First-principles data

## tetragonal Hf<sub>3</sub>MoN<sub>4</sub> (I4/mmm, #139)
optB88-vdW results
electronic DOS in a window of about ±0.2 eV centered on the Fermi energy: 0.516 states/eV per atom

## orthorhombic Al<sub>4</sub>LaNi<sub>2</sub>Sc (Amm2, #38)
LDA results
electronic DOS in a window of about ±0.2 eV centered on the Fermi energy: 0.638 states/eV per atom

## hexagonal BGaTi (P-6m2, #187), -1% (0001) biaxial strain
PBEsol results
electronic DOS in a window of about ±0.2 eV centered on the Fermi energy: 0.150 states/eV per atom
⟨v<sub>F</sub>⟩: 3.018 10⁵ m/s
energy relative to the unstrained structure: 3.340 meV atom⁻¹
avg. in-plane stress (+ = tension): -4.692 GPa

## tetragonal AsCaNZn (P4/nmm, #129), keeping the CaNiAsN lattice
r2SCAN+SOC results
electronic DOS in a window of about ±0.2 eV centered on the Fermi energy: 0.169 states/eV per atom

## tetragonal Ga<sub>2</sub>Sc<sub>3</sub>Zn (P4/mmm, #123)
HSE06 results
electronic DOS in a window of about ±0.2 eV centered on the Fermi energy: 0.391 states/eV per atom

## hexagonal ordered Hf<sub>0.5</sub>Ti<sub>0.5</sub>B<sub>2</sub> (P6/mmm, #191)
LDA results
electronic DOS in a window of about ±0.2 eV centered on the Fermi energy: 0.121 states/eV per atom

## AuPt (Pmmn)
PBEsol results
electronic DOS in a window of about ±0.2 eV centered on the Fermi energy: 1.009 states/eV per atom
⟨v<sub>F</sub>⟩: 3.502 10⁵ m/s

## monoclinic AlCaPt<sub>3</sub>Zn (P2/m, #10)
r2SCAN+rVV10 results
electronic DOS in a window of about ±0.2 eV centered on the Fermi energy: 0.335 states/eV per atom

## cubic InLiSn (F-43m, #216)
r2SCAN+rVV10 results
electronic DOS in a window of about ±0.2 eV centered on the Fermi energy: 0.408 states/eV per atom
⟨v<sub>F</sub>⟩: 11.52 10⁵ m/s

## Rh4Ni (I4/m)
SG4 results
electronic DOS in a window of about ±0.2 eV centered on the Fermi energy: 1.491 states/eV per atom

## tetragonal Mg<sub>2</sub>Sn<sub>2</sub>Sr (I4/mmm, #139), uniaxial strain ∥ [110]: +2.4%, transverse dimensions constant
r2SCAN-L results
electronic DOS in a window of about ±0.2 eV centered on the Fermi energy: 0.292 states/eV per atom
energy relative to the unstrained structure: 2.231 meV atom⁻¹
σ<sub>uniaxial</sub> (tensile > 0): 1.430 GPa

## hexagonal CMo<sub>2</sub>Si (P6<sub>3</sub>/mmc, #194), keeping the Ti<sub>2</sub>CSi lattice
HSE12 results
electronic DOS in a window of about ±0.2 eV centered on the Fermi energy: 0.446 states/eV per atom

## tetragonal Cu<sub>2</sub>Ni (I4/mmm, #139), -2.4% [110] uniaxial strain
HSE06 results
electronic DOS in a window of about ±0.2 eV centered on the Fermi energy: 0.359 states/eV per atom
⟨v<sub>F</sub>⟩: 8.374 10⁵ m/s
energy relative to the unstrained structure: 1.590 meV atom⁻¹
σ<sub>uniaxial</sub> (tensile > 0): -1.797 GPa

## HfGe2 (Cmcm)
LDA results
electronic DOS in a window of about ±0.2 eV centered on the Fermi energy: 0.281 states/eV per atom

## tetragonal AuIn<sub>2</sub>La<sub>3</sub> (P4/mmm, #123)
HSE06 results
electronic DOS in a window of about ±0.2 eV centered on the Fermi energy: 0.670 states/eV per atom
shear modulus (VRH average): 25.60 GPa
modulus of elasticity (Hill average): 66.21 GPa
second-order elastic constant C<sub>11</sub>: 74.49 GPa
second-order elastic constant C<sub>12</sub>: 32.04 GPa
second-order elastic constant C<sub>13</sub>: 47.09 GPa

## trigonal B<sub>2</sub>GaNSb<sub>2</sub> (P3m1, #156)
HSE06 results
electronic DOS in a window of about ±0.2 eV centered on the Fermi energy: 0.064 states/eV per atom

## orthorhombic AlV<sub>2</sub> (Cmcm, #63), +1% (010) biaxial strain
HISS results
electronic DOS in a window of about ±0.2 eV centered on the Fermi energy: 0.507 states/eV per atom
energy relative to the unstrained structure: 1.793 meV atom⁻¹
avg. in-plane stress (+ = tension): 2.223 GPa

## LaAg2Ga2 (I4/mmm)
PBEsol results
electronic DOS in a window of about ±0.2 eV centered on the Fermi energy: 0.562 states/eV per atom
shear modulus (VRH average): 33.44 GPa
modulus of elasticity (Hill average): 89.02 GPa
second-order elastic constant C<sub>11</sub>: 137.9 GPa
second-order elastic constant C<sub>12</sub>: 44.71 GPa
second-order elastic constant C<sub>13</sub>: 77.10 GPa

## cubic F<sub>6</sub>FeTa (Fm-3m, #225), +1% [001] uniaxial strain
PBEsol results
electronic DOS in a window of about ±0.2 eV centered on the Fermi energy: 0.603 states/eV per atom
spin polarization near the Fermi level: -100 %
maximum site-projected spin moment: 3.277 μB
energy relative to the unstrained structure: 0.634 meV atom⁻¹
σ<sub>uniaxial</sub> (tensile > 0): 1.198 GPa

## TaW (Pmm2)
PBEsol results
remark: doubtful: the average over energy may be far from the value at the Fermi level itself, and can even change the other way
electronic DOS in a window of about ±0.2 eV centered on the Fermi energy: 0.899 states/eV per atom

## hexagonal V₂GaC (P6₃/mmc), biaxially strained by +1.5% in the (0001) plane
MS-PBEl results
electronic DOS in a window of about ±0.2 eV centered on the Fermi energy: 0.586 states/eV per atom
energy relative to the unstrained structure: 7.074 meV atom⁻¹
avg. in-plane stress (+ = tension): 4.007 GPa

## In2Al2N3Sb (Cm)
r2SCAN+SOC results
electronic DOS in a window of about ±0.2 eV centered on the Fermi energy: 0.164 states/eV per atom

## tetragonal OSbSe (I4/mmm, #139), keeping the SbSO lattice
HSE06 results
electronic DOS in a window of about ±0.2 eV centered on the Fermi energy: 0.056 states/eV per atom

## In3Ga2Bi5 (R3m), on the lattice of In3Ga2Sb5
r2SCAN+SOC results
electronic DOS in a window of about ±0.2 eV centered on the Fermi energy: 0.084 states/eV per atom